r²SCAN gives SnGeO4 in Pnc2 a volume of 11 Å^3/atom.

vdW-DF-C09 predicts that TaWS2Se2 in P3m1 (-0.75% biaxial strain in the (0001) plane) (remark: doubtful: the average over energy may be far from the value at the Fermi level itself, and can even change the other way) has a DOS near E_F (about ±0.2 eV) of 0.438 states/eV per atom.

HSEsol gives trigonal ordered Cd0.5Zn0.5S in #156 a calculated E_g of 2.3 eV.

GGA-PBEsol gives monoclinic ordered PtGe0.125Si0.875 in #6 (under biaxial strain of -3% in the (100) plane) a calculated E_g of 0.0 eV.

GGA-PBEsol predicts that monoclinic Ni2Pt2GeSi3 in #6 (under biaxial strain of -1.6% in the (100) plane) has a DOS near E_F (about ±0.2 eV) of 0.324 states/eV per atom and a mean biaxial stress (tension positive) of -4.641 GPa.

PBE+D3(BJ) gives rhombohedral Sn2TiSe6 in #148 a DOS near E_F (about ±0.2 eV) of 0.425 states/eV per atom.

GGA-PBE predicts that tetragonal ordered InP0.5As0.5 in #115 (remark: without LO-TO splitting) has a highest-frequency Γ mode without LO–TO splitting of 280 cm^-1.

RPBE gives W3MnCo4P4 in Pm a DOS near E_F (about ±0.4 eV) of 0.703 states/eV per atom, an electron spin polarization in an energy window around E_F of -1.29 % and a max. atomic spin moment m_s of 2.781 μB.

GGA-PBEsol gives monoclinic ordered Ge0.5625Si0.4375 in #6 (under biaxial strain of -1.2% in the (100) plane) a total energy per atom referenced to zero strain of 3.650 meV atom⁻¹ and a mean biaxial stress (tension positive) of -2.246 GPa.

MACE-MPA-0 (machine-learned potential) predicts that BaMgPCl in P4/nmm has a formation enthalpy of -1.3 eV/atom.

r²SCAN predicts that monoclinic Si8CGe7 in #5 (under biaxial strain of +0.75% in the (001) plane) has a m_e* of 0.29 m_e.

GGA-PBEsol predicts that Cs2MnCoI6 in P-3m1 has a net spin moment of 0.2 μB/atom.

Stillinger-Weber (force field) predicts that trigonal ordered Cd0.8Hg0.2S in #156 (uniaxial [0001] strain of +1.6%) has a total energy per atom referenced to zero strain of 2.066 meV atom⁻¹ and a uniaxial stress (+ tensile, − compressive) of 1.665 GPa.

GGA-PBE predicts that wurtzite aluminum antimonide (under biaxial strain of -1% in the (10-10) plane) has a lowest zone-center optical phonon frequency (negative if imaginary) of 44.85 cm^-1.

PET-OMAD-S (machine-learned potential) gives orthorhombic ZrHf2O6 in #71 (under 6 GPa) a volume of 10 Å^3/atom.

DFT-LDA predicts that trigonal Sc2Ge2Te5 in #164 (under biaxial strain of -3% in the (0001) plane) has a directionally averaged hole effective mass (harmonic mean) of 0.369 m_e, a total energy per atom referenced to zero strain of 15.61 meV atom⁻¹ and a mean biaxial stress (tension positive) of -3.207 GPa.